Simulation summary

r2SCAN predicts that Sn4NiCu in P4/mmm has a DOS within ~0.2 eV of EF of 0.343 states/eV per atom, a Drude plasma energy ħω_p averaged over directions of 6.448 eV, an unscreened plasma energy in the basal plane of 6.232 eV, an ωp ∥ c of 6.859 eV, a (ρλ)_avg over directions of 11.71 10⁻¹⁶ Ω m² and a resistivity–mean free path product in the basal plane of 12.31 10⁻¹⁶ Ω m². optB88-vdW predicts that Pt3Fe2Mn in P2/m (remark: not the ground state) has a DOS within ~0.2 eV of EF of 0.757 states/eV per atom, a spin polarization near the Fermi level of -10.08 % and a largest atomic spin magnetic moment of 3.432 Bohr magnetons. LDA gives PtRh2Hf in P4/mmm a DOS within ~0.2 eV of EF of 0.608 states/eV per atom and a mean carrier speed at the Fermi energy of 5.021 10⁵ m/s. r²SCAN+D3(BJ)-ATM predicts that Hf3C2O in P-3m1 has a DOS within ~0.2 eV of EF of 0.248 states/eV per atom. rSCAN gives bcc Au a DOS within ~0.2 eV of EF of 0.271 states/eV per atom and a mean carrier speed at the Fermi energy of 14.62 10⁵ m/s. mBEEF gives Zr4AsO2S in P-6m2 a DOS within ~0.2 eV of EF of 0.647 states/eV per atom. LDA gives MoTi in I4/mmm a DOS within ~0.2 eV of EF of 1.330 states/eV per atom. HSE12s predicts that Al2Pt3La in P6/mmm has a DOS within ~0.2 eV of EF of 0.304 states/eV per atom. HISS gives NiPdGe in P4/nmm a DOS within ~0.2 eV of EF of 0.114 states/eV per atom. r2SCAN predicts that Y4S in R-3m has a DOS within ~0.2 eV of EF of 1.233 states/eV per atom. PBEsol gives AuFe4Hf in F-43m a DOS within ~0.2 eV of EF of 1.024 states/eV per atom, a spin polarization near the Fermi level of -45.47 %, a G_Hill of 100.4 GPa, a VRH Young's modulus of 256.6 GPa, a single-crystal elastic constant C11 of 296.2 GPa and a single-crystal elastic constant C12 of 140.3 GPa. PBEsol predicts that ZrTiGe2 in P2/m has a DOS within ~0.2 eV of EF of 0.474 states/eV per atom, a mean carrier speed at the Fermi energy of 3.395 10⁵ m/s, a Drude plasma energy ħω_p averaged over directions of 3.927 eV and a (ρλ)_avg over directions of 15.85 10⁻¹⁶ Ω m². HSE06 gives LaSrO4 in Cm (+0.75% equibiaxial strain in (100)) a DOS within ~0.2 eV of EF of 0.442 states/eV per atom. PBEsol gives GaRh2Mg in Fm-3m (constrained to the MgRh2Si lattice) a DOS within ~0.2 eV of EF of 0.272 states/eV per atom and a mean carrier speed at the Fermi energy of 8.155 10⁵ m/s. HSE06 gives AuPt6Sb in Fm-3m a DOS within ~0.2 eV of EF of 0.591 states/eV per atom. LDA gives Pt2Mo in I4/mmm a DOS within ~0.2 eV of EF of 0.716 states/eV per atom and a mean carrier speed at the Fermi energy of 2.357 10⁵ m/s. HSE03 predicts that Hf4N2AsSb in P-6m2 has a DOS within ~0.2 eV of EF of 0.276 states/eV per atom. r2SCAN gives W2Ti2C3 in C2/m a DOS within ~0.2 eV of EF of 0.331 states/eV per atom. r2SCAN predicts that AgPd2Zr in I4/mmm has a DOS within ~0.2 eV of EF of 0.389 states/eV per atom, a mean carrier speed at the Fermi energy of 5.329 10⁵ m/s, a Drude plasma energy ħω_p averaged over directions of 4.528 eV, an unscreened plasma energy in the basal plane of 4.609 eV, an ωp ∥ c of 4.363 eV and a (ρλ)_avg over directions of 14.57 10⁻¹⁶ Ω m². LDA gives AlScYAg in F-43m a DOS within ~0.2 eV of EF of 0.968 states/eV per atom, a mean carrier speed at the Fermi energy of 2.453 10⁵ m/s, a G_Hill of 29.04 GPa, a VRH Young's modulus of 78.14 GPa, a single-crystal elastic constant C11 of 103.4 GPa and a single-crystal elastic constant C12 of 74.67 GPa. LDA predicts that InZrHf in P4/nmm (-1.2% equibiaxial strain in (110)) has a DOS within ~0.2 eV of EF of 0.919 states/eV per atom. r2SCAN gives Ga2CuV in P4/mmm a DOS within ~0.2 eV of EF of 0.300 states/eV per atom, a mean carrier speed at the Fermi energy of 4.748 10⁵ m/s, a Drude plasma energy ħω_p averaged over directions of 4.132 eV, an unscreened plasma energy in the basal plane of 4.078 eV, an ωp ∥ c of 4.239 eV and a (ρλ)_avg over directions of 17.71 10⁻¹⁶ Ω m². r2SCAN predicts that ordered TaTiGe0.5Si0.5 in P4mm (constrained to the Ta2V2GeSi lattice) has a DOS within ~0.2 eV of EF of 0.518 states/eV per atom, a Drude plasma energy ħω_p averaged over directions of 4.264 eV, an unscreened plasma energy in the basal plane of 4.779 eV, an ωp ∥ c of 2.979 eV, a (ρλ)_avg over directions of 13.05 10⁻¹⁶ Ω m² and a resistivity–mean free path product in the basal plane of 10.37 10⁻¹⁶ Ω m². HSE06 gives Ga2LiSc in R-3m a DOS within ~0.2 eV of EF of 0.261 states/eV per atom and a mean carrier speed at the Fermi energy of 6.281 10⁵ m/s. rVV10 gives 1T-TiTe2 (+4.5% [1-100]/[0001] shear strain) a DOS within ~0.2 eV of EF of 0.523 states/eV per atom, a mean carrier speed at the Fermi energy of 3.692 10⁵ m/s, a total energy per atom referenced to zero strain of 2.479 meV per atom and a shear stress τ of 0.590 GPa. LDA gives NiPtSe4 in C2/m (constrained to the PtNiS4 lattice) a DOS within ~0.2 eV of EF of 0.434 states/eV per atom. SCAN+rVV10 predicts that PbInCuTe3Se in P1 has a DOS within ~0.2 eV of EF of 0.191 states/eV per atom. BLYP predicts that Ru3Ni in Pmm2 has a DOS within ~0.2 eV of EF of 1.177 states/eV per atom and a mean carrier speed at the Fermi energy of 3.159 10⁵ m/s. HSE03 predicts that GeSn6C in P3m1 (+1.2% biaxial strain in the (0001) plane) has a DOS within ~0.2 eV of EF of 0.230 states/eV per atom, a total energy per atom referenced to zero strain of 2.713 meV per atom and a mean in-plane stress (negative in compression) of 1.198 GPa. PBEsol predicts that TiRu3 in Pm-3m has a DOS within ~0.2 eV of EF of 1.166 states/eV per atom and a mean carrier speed at the Fermi energy of 4.336 10⁵ m/s. HSE06 gives Cu2V3 in I4/mmm (under 3 GPa) a DOS within ~0.2 eV of EF of 0.510 states/eV per atom. MS0 predicts that Y2Zr3Zn2 in R3m (remark: doubtful: the average over energy may be far from the value at the Fermi level itself, and can even change the other way) has a DOS within ~0.2 eV of EF of 0.528 states/eV per atom.